First-principles data

With r2SCAN+rVV10, we obtain for a surface O atom (bonded to Si, and to La of the adsorbate; level with the adsorbate-free surface's top heavy atom) beside the adsorbed product of the step La-O-H* + HfCl4 → La-O-HfCl3* + HCl (earlier: LaCp3 binds at O-H and loses Cp as CpH, then H2O replaces the grafted group's Cp with OH, releasing CpH (twice)) on α-cristobalite SiO2(101) with 4.9 single silanols per nm² (coverage 0.61 per nm²) (remark: the product may have lower forms) a r(O-Si) of 1.59 Å and a d(O–La_ads) of 2.27 Å.